Calculated properties

Tl(0001)/In2O3(110) (bixbyite structure) / r2SCAN+rVV10 / interlayer distance at the interface: 2.39 angstrom
vertical PtSTe/PtSe2 heterostructure of monolayers / r2SCAN+rVV10 with HSE06 band edges (remark: this method failed a lab check: barrier for holes) / valence band offset of PtSe2 with respect to PtSTe: -0.655 eV